Task: estimate the r2SCAN meta-GGA result for Sc₂AsSe (space group Pmmn, #59).
Answer: electronic density of states at the Fermi level N(EF) 0.37 per eV per atom

Q: What does r2SCAN meta-GGA give for La₃Pd₂Ga₉ (space group Immm, #71)?
A: The electronic density of states at the Fermi level N(EF) is 0.28 per eV per atom.

Q: What does r2SCAN+rVV10 give for Ce₂Sm₂C₂I₂Br₃ (space group C2/m, #12)?
A: The electronic density of states at the Fermi level N(EF) is 0.18 per eV per atom.

Task: estimate the r2SCAN meta-GGA result for MnCoNiGe (space group F4̄3m, #216).
Answer: electronic density of states at the Fermi level N(EF) 0.25 per eV per atom

Task: estimate the r2SCAN meta-GGA result for CaAuIn (space group P63/mmc).
Answer: electronic density of states at the Fermi level N(EF) 0.42 per eV per atom

Task: estimate the r2SCAN meta-GGA result for Y₆Cu₂Al (space group Immm, #71).
Answer: electronic density of states at the Fermi level N(EF) 0.76 per eV per atom

Task: estimate the r2SCAN meta-GGA result for SnMo₆Se₈ (space group R3̄, #148).
Answer: electronic density of states at the Fermi level N(EF) 0.45 per eV per atom

Q: What does r2SCAN meta-GGA give for TaNb₁₂Pd₃ (space group Pmmm, #47)?
A: The electronic density of states at the Fermi level N(EF) is 1.05 per eV per atom.

Task: estimate the r2SCAN meta-GGA result for MgHfRhIr (space group F4̄3m, #216).
Answer: electronic density of states at the Fermi level N(EF) 0.14 per eV per atom

Q: What does r2SCAN meta-GGA give for Nb₂Co₂Ni (space group Immm, #71)?
A: The electronic density of states at the Fermi level N(EF) is 0.73 per eV per atom.

Q: What does r2SCAN meta-GGA give for Zr₃Ni₈Au (space group P3m1, #156)?
A: The electronic density of states at the Fermi level N(EF) is 0.72 per eV per atom.

Q: What does r2SCAN meta-GGA give for Y4Ir2Ag (space group R-3m)?
A: The electronic density of states at the Fermi level N(EF) is 0.64 per eV per atom.